PBE+D3(BJ) predicts that TiSn₃S₃Se₅ [P3m1, trigonal] (under biaxial strain of +0.5% in the (0001) plane) has an energy relative to the unstrained structure of 0.465 meV atom⁻¹ and a direction-averaged in-plane stress σip (positive for tension) of 0.662 GPa.
DFT (PBEsol) gives AlSc4N5 [I4/m] (+1.5% uniaxial strain along [001]) an energy relative to the unstrained structure of 2.422 meV atom⁻¹ and a uniaxial stress (+ tensile, − compressive) of 4.905 GPa.
DFT (PBEsol) gives ordered Zr₀.₅Ti₀.₅O₂ [Cmmm, orthorhombic] (under biaxial strain of -2.4% in the (100) plane, other dimensions fixed) an energy relative to the unstrained structure of 25.67 meV atom⁻¹ and a direction-averaged in-plane stress σip (positive for tension) of -15.70 GPa.
PET-OMat-S (machine-learned potential) predicts that ordered Ge₀.₂₅Si₀.₇₅ [R3m, rhombohedral] (under biaxial strain of +1.5% in the (0001) plane) has an energy relative to the unstrained structure of 5.567 meV atom⁻¹ and a direction-averaged in-plane stress σip (positive for tension) of 2.732 GPa.
MACE-MPA-0 (machine-learned potential) gives Co₂Pt₂PdNi [C2/m, monoclinic] (under biaxial strain of +0.5% in the (001) plane) an energy relative to the unstrained structure of 0.695 meV atom⁻¹ and a direction-averaged in-plane stress σip (positive for tension) of 1.635 GPa.
DFT (PBEsol) predicts that ordered PbSe₀.₆Te₀.₄ [C2/m, monoclinic] (under biaxial strain of -1% in the (001) plane) has an energy relative to the unstrained structure of 1.846 meV atom⁻¹ and a direction-averaged in-plane stress σip (positive for tension) of -0.967 GPa.
GFN1-xTB (tight binding) gives Ge₅Si [Imm2, orthorhombic] (under biaxial strain of -0.5% in the (001) plane) an energy relative to the unstrained structure of 0.435 meV atom⁻¹ and a direction-averaged in-plane stress σip (positive for tension) of -0.564 GPa.
PET-MAD-S 1.6 (machine-learned potential) predicts that Sc3AlN4 [I4/mmm] (+1% biaxial strain in the (001) plane, other dimensions held) has an energy relative to the unstrained structure of 3.162 meV atom⁻¹ and a direction-averaged in-plane stress σip (positive for tension) of 4.645 GPa.
PET-OMat-S (machine-learned potential) gives PtNiGe₂ [Pmn2₁, orthorhombic] (under biaxial strain of +1% in the (001) plane, other dimensions fixed) an energy relative to the unstrained structure of 2.888 meV atom⁻¹ and a direction-averaged in-plane stress σip (positive for tension) of 2.912 GPa.
DFT-LDA predicts that HfSSe [P2/m, monoclinic] (under biaxial strain of +3% in the (100) plane, other dimensions fixed) has an energy relative to the unstrained structure of 17.50 meV atom⁻¹ and a direction-averaged in-plane stress σip (positive for tension) of 4.405 GPa.
CHGNet 0.3.0 (machine-learned potential) predicts that ordered Hf₀.₅Ti₀.₅Si [P2₁/m, monoclinic] (under biaxial strain of -1.6% in the (001) plane) has an energy relative to the unstrained structure of 3.609 meV atom⁻¹ and a direction-averaged in-plane stress σip (positive for tension) of -2.269 GPa.
DFT (PBEsol) gives ordered Hf₀.₂₅Zr₀.₅Ti₀.₂₅O₂ [I4̄, tetragonal] (under biaxial strain of +3% in the (001) plane) an energy relative to the unstrained structure of 29.29 meV atom⁻¹ and a direction-averaged in-plane stress σip (positive for tension) of 13.98 GPa.